formula	symmetry	theory	result
ordered K1.5Na0.5NpS3	C2/m, monoclinic	r2SCAN+rVV10	DOS-weighted average of E − E_VBM over occupied S 3p states -1.81 eV
Ba2Pd4AuIn3	P-4m2	r2SCAN	Re(ε) at 633 nm -8.4; imaginary part of the dielectric constant at a wavelength of 633 nm 12